First-principles data

non-crystalline In–Ga–Zn oxide with [In]:[Ga]:[Zn] = 1:1:2, O atom (bonded to 3 In and 1 Zn at 2.01 to 2.64 Å), defect-free, quenched sample 5
functional: LAK on r2SCAN geometries
remark: such values missed their lab check; a learned potential made the glass
¹⁷O quadrupolar coupling constant C_Q: -2.49 MHz

amorphous InGaZnO4 quenched at 3 K/ps, O atom (bonded to 3 Ga; 3.21 Å from the defect) at an O vacancy holding one H (charge +1; as H on metal; the missing O was bonded to 2 In and 1 Zn; nearest metals Zn at 2.1 Å, In at 2.1 Å, In at 2.1 Å, Ga at 3.0 Å and Zn at 3.5 Å)
functional: HSE06 on r2SCAN geometries
remark: such values missed their lab check; a learned potential made the glass
¹⁷O quadrupolar coupling constant C_Q: 6.38 MHz

amorphous In-Ga-Zn oxide (In:Ga:Zn = 2:1:2), O atom (bonded to 1 In, 1 Ga and 2 Zn at 1.84 to 2.27 Å), defect-free, quenched sample 1
functional: LAK on r2SCAN geometries
remark: such values missed their lab check; a learned potential made the glass
¹⁷O quadrupolar coupling constant C_Q: -3.77 MHz

In-Ga-O in the amorphous phase (In:Ga at. ratio 2:1), O atom (bonded to 3 In at 2.07 to 2.21 Å), defect-free, quenched sample 1
functional: LAK on r2SCAN geometries
remark: such values missed their lab check; a learned potential made the glass
¹⁷O quadrupolar coupling constant C_Q: 3.64 MHz

non-crystalline In–Ga–Zn oxide with [In]:[Ga]:[Zn] = 2:1:1, O atom (bonded to 1 In and 2 Zn; 3.66 Å from the defect) at an O vacancy (charge +2; the missing O was bonded to 3 In and 1 Zn; nearest metals In at 2.2 Å, In at 2.6 Å, Zn at 2.7 Å, In at 2.7 Å and In at 3.3 Å)
functional: r²SCAN
remark: such values missed their lab check; a learned potential made the glass; includes a lasting rearrangement of the glass
¹⁷O quadrupolar coupling constant C_Q: 4.24 MHz
EFG asymmetry parameter η: 0.48

amorphous form of In2O3, O atom (bonded to 4 In at 2.15 to 2.24 Å) (the higher in coupling of 2 such), defect-free, quenched sample 3
functional: r2SCAN with semicore states
remark: such values missed their lab check; a learned potential made the glass
¹⁷O quadrupolar coupling constant C_Q: -2.12 MHz

non-crystalline In–Ga–Zn oxide with [In]:[Ga]:[Zn] = 3:1:2, O atom (bonded to 2 In and 1 Ga; 3.46 Å from the defect) at an O vacancy (charge 0; the missing O was bonded to 2 In and 1 Ga; nearest metals In at 1.7 Å, In at 2.3 Å, Ga at 2.4 Å, Ga at 3.1 Å and Zn at 3.5 Å)
functional: HSE06 on r2SCAN geometries
remark: such values missed their lab check; a learned potential made the glass; it may ionize in a larger cell
¹⁷O quadrupolar coupling constant C_Q: 6.60 MHz

non-crystalline In–Ga–Zn oxide with [In]:[Ga]:[Zn] = 1:3:6, O atom (bonded to 2 In and 1 Ga at 1.83 to 2.31 Å), defect-free, quenched sample 2
functional: r2SCAN with semicore states
remark: such values missed their lab check; a learned potential made the glass
¹⁷O quadrupolar coupling constant C_Q: 4.39 MHz

non-crystalline In–Ga–Zn oxide with [In]:[Ga]:[Zn] = 4:1:1, O atom (bonded to 3 In and 1 Zn; 3.87 Å from the defect) at interstitial H (charge -1; as H on metal; nearest metals In at 1.8 Å, In at 2.0 Å, In at 2.4 Å, In at 3.2 Å and In at 3.6 Å)
functional: HSE06 on r2SCAN geometries
remark: such values missed their lab check; a learned potential made the glass; the structure isn't a minimum in HSE06; usually not the lowest form at this charge; includes a lasting rearrangement of the glass
¹⁷O quadrupolar coupling constant C_Q: 2.39 MHz

amorphous Ga-Zn oxide (Ga:Zn = 1:1), O atom (bonded to 2 Ga and 1 Zn; 2.66 Å from the defect) at interstitial H (charge +1; as a hydroxyl; nearest metals Ga at 2.3 Å, Zn at 2.3 Å, Ga at 2.4 Å, Ga at 2.6 Å and Zn at 2.8 Å)
functional: HSE06 on r2SCAN geometries
remark: such values missed their lab check; a learned potential made the glass
¹⁷O quadrupolar coupling constant C_Q: 6.04 MHz

amorphous In-Ga-Zn oxide (In:Ga:Zn = 1:1:4), O atom (bonded to 1 In, 1 Ga and 2 Zn; 3.23 Å from the defect) at an O vacancy holding two H (charge +2; as one H on metal and a hydroxyl; the missing O was bonded to 1 Ga and 2 Zn; nearest metals Ga at 1.8 Å, Zn at 1.9 Å, Zn at 2.9 Å, Ga at 3.3 Å and Zn at 3.4 Å)
functional: r²SCAN
remark: such values missed their lab check; a learned potential made the glass
¹⁷O quadrupolar coupling constant C_Q: -2.95 MHz
EFG asymmetry parameter η: 0.52

amorphous In-Ga-Zn oxide (In:Ga:Zn = 5:1:3), O atom (of a hydroxyl; neighbours In at 2.24 Å (which has 6 O), In at 2.31 Å (5 O), In at 2.33 Å (6 O); H at 0.982 Å; 0.98 Å from the defect) at interstitial H (charge -1; as a hydroxyl; nearest metals In at 2.4 Å, In at 2.6 Å, In at 2.6 Å, Ga at 2.7 Å and In at 3.0 Å)
functional: r²SCAN
remark: such values missed their lab check; a learned potential made the glass; the structure isn't a minimum in HSE06; it may ionize in a larger cell; metals trap two of the electrons, and in HSE06 such forms are almost never as stable as charge +1
¹⁷O quadrupolar coupling constant C_Q: -4.98 MHz
EFG asymmetry parameter η: 0.40

amorphous In-Ga-Zn oxide (In:Ga:Zn = 1:3:2), O atom (bonded to 1 In, 2 Ga and 1 Zn at 1.89 to 2.36 Å), defect-free, quenched sample 2
functional: r2SCAN with semicore states
remark: such values missed their lab check; a learned potential made the glass
¹⁷O quadrupolar coupling constant C_Q: 3.80 MHz

amorphous In-Ga-Zn oxide (In:Ga:Zn = 2:2:1), O atom (bonded to 1 In and 2 Ga at 1.83 to 2.06 Å), defect-free, quenched sample 4
functional: HSE06 on r2SCAN geometries
remark: such values missed their lab check; a learned potential made the glass
¹⁷O quadrupolar coupling constant C_Q: 5.68 MHz

amorphous form of Ga2O3, O atom (bonded to 3 Ga; 3.22 Å from the defect) at an O vacancy holding one H (charge -1; as H on metal; the missing O was bonded to 3 Ga; nearest metals Ga at 1.6 Å, Ga at 1.9 Å, Ga at 2.4 Å, Ga at 3.2 Å and Ga at 3.5 Å)
functional: HSE06 on r2SCAN geometries
remark: such values missed their lab check; a learned potential made the glass; metals trap two of the electrons, and in HSE06 such forms are almost never as stable as charge +1
¹⁷O quadrupolar coupling constant C_Q: 3.22 MHz

amorphous Ga-Zn oxide (Ga:Zn = 5:1), O atom (bonded to 3 Ga; 2.48 Å from the defect) at interstitial H (charge -1; as H on metal; nearest metals Ga at 1.7 Å, Ga at 2.0 Å, Ga at 2.5 Å, Zn at 2.9 Å and Ga at 3.1 Å)
functional: LAK on r2SCAN geometries
remark: such values missed their lab check; a learned potential made the glass; usually not the lowest form at this charge
¹⁷O quadrupolar coupling constant C_Q: 5.61 MHz

amorphous In-Zn oxide (In:Zn = 1:5), O atom (bonded to 4 Zn; 3.97 Å from the defect) at an O vacancy (charge +2; the missing O was bonded to 4 Zn; nearest metals Zn at 2.1 Å, Zn at 2.5 Å, Zn at 2.6 Å, Zn at 2.7 Å and Zn at 3.7 Å)
functional: HSE06 on r2SCAN geometries
remark: such values missed their lab check; a learned potential made the glass; includes a lasting rearrangement of the glass
¹⁷O quadrupolar coupling constant C_Q: 2.67 MHz

In-Zn-O in the amorphous phase (In:Zn at. ratio 1:2), O atom (bonded to 3 In and 1 Zn; to 2 In and 2 Zn without the defect; 3.84 Å from the defect) at interstitial H (charge +1; as a hydroxyl; nearest metals Zn at 2.5 Å, Zn at 2.5 Å, In at 2.7 Å, In at 2.9 Å and Zn at 3.1 Å)
functional: LAK on r2SCAN geometries
remark: such values missed their lab check; a learned potential made the glass; includes a lasting rearrangement of the glass
¹⁷O quadrupolar coupling constant C_Q: 2.78 MHz

non-crystalline In–Ga–Zn oxide with [In]:[Ga]:[Zn] = 2:1:3, O atom (bonded to 2 In and 2 Zn; 2.65 Å from the defect) at an O vacancy (charge +2; the missing O was bonded to 1 In, 1 Ga and 2 Zn; nearest metals Zn at 2.1 Å, Zn at 2.2 Å, In at 2.4 Å, Ga at 2.5 Å and In at 3.0 Å)
functional: HSE06 on r2SCAN geometries
remark: such values missed their lab check; a learned potential made the glass
¹⁷O quadrupolar coupling constant C_Q: 1.22 MHz

non-crystalline In–Ga–Zn oxide with [In]:[Ga]:[Zn] = 2:3:1, O atom (bonded to 4 In at 2.07 to 2.33 Å), defect-free, quenched sample 1
functional: r²SCAN
remark: such values missed their lab check; a learned potential made the glass
¹⁷O quadrupolar coupling constant C_Q: -2.35 MHz
EFG asymmetry parameter η: 0.41

non-crystalline In–Ga–Zn oxide with [In]:[Ga]:[Zn] = 4:2:3, O atom (bonded to 2 In and 2 Zn; 3.84 Å from the defect) at an O vacancy holding one H (charge -1; as H on metal; the missing O was bonded to 2 In and 1 Zn; nearest metals In at 1.7 Å, In at 2.1 Å, Zn at 2.1 Å, In at 3.4 Å and In at 3.5 Å)
functional: HSE06 on r2SCAN geometries
remark: such values missed their lab check; a learned potential made the glass; metals trap two of the electrons, and in HSE06 such forms are almost never as stable as charge +1
¹⁷O quadrupolar coupling constant C_Q: 1.91 MHz

In-Ga-O in the amorphous phase (In:Ga at. ratio 1:1), O atom (bonded to 2 In and 1 Ga; to 3 In and 1 Ga without the defect; 2.21 Å from the defect) at interstitial H (charge +1; as a hydroxyl; nearest metals In at 2.6 Å, In at 2.7 Å, In at 2.7 Å, In at 3.0 Å and Ga at 3.0 Å)
functional: HSE06 on r2SCAN geometries
remark: such values missed their lab check; a learned potential made the glass; includes a lasting rearrangement of the glass
¹⁷O quadrupolar coupling constant C_Q: 4.35 MHz

In-Zn-O in the amorphous phase (In:Zn at. ratio 1:3), O atom (bonded to 2 In and 2 Zn; 3.28 Å from the defect) at an O vacancy (charge +2; the missing O was bonded to 3 In and 1 Zn; nearest metals Zn at 1.7 Å, In at 2.6 Å, In at 2.7 Å, In at 2.8 Å and Zn at 3.2 Å)
functional: HSE06 on r2SCAN geometries
remark: such values missed their lab check; a learned potential made the glass; includes a lasting rearrangement of the glass; the sign means little, as η is near 1
¹⁷O quadrupolar coupling constant C_Q: 2.39 MHz

In-Zn-O in the amorphous phase (In:Zn at. ratio 5:1), O atom (bonded to 3 In and 1 Zn at 1.95 to 2.47 Å), defect-free, quenched sample 1
functional: r2SCAN with semicore states
remark: such values missed their lab check; a learned potential made the glass
¹⁷O quadrupolar coupling constant C_Q: -3.11 MHz